Li$_4$MnO$_3$ (#166); r²SCAN; formation energy -1.9 eV/atom